Simulation summary

Calculations on CsPN₂ (Fd-3m) with GAM (remark: without LO-TO splitting) yield a highest optical phonon frequency at Γ of 1125 cm-1.
Calculations on Ga₂PAs (P3m1) with GFN1-xTB (tight binding) (remark: without LO-TO splitting) yield a highest optical phonon frequency at Γ of 333 cm-1.
Calculations on Pb2ScNbO6 (P4/mmm) with PET-OMat-S (machine-learned potential) (remark: without LO-TO splitting) yield a highest optical phonon frequency at Γ of 715 cm-1.
Calculations on ZrMoSe₄ (Pmmn) with r²SCAN+rVV10 (remark: without LO-TO splitting) yield a highest optical phonon frequency at Γ of 292 cm-1.
Calculations on lithium hexafluorobismuthate (P312) with r2SCAN (remark: without LO-TO splitting) yield a highest optical phonon frequency at Γ of 556 cm-1.
With r2SCAN, we obtain for Be3Zn2S5 (R3m) (remark: without LO-TO splitting) a highest optical phonon frequency at Γ of 636 cm-1.
With r2SCAN, we obtain for Cu₇Si (Fm-3m) (+0.5% uniaxial strain along [110]) (remark: without LO-TO splitting) a highest optical phonon frequency at Γ of 286 cm-1.
With EAM (force field), we obtain for omega-titanium (remark: without LO-TO splitting) a highest optical phonon frequency at Γ of 285 cm-1.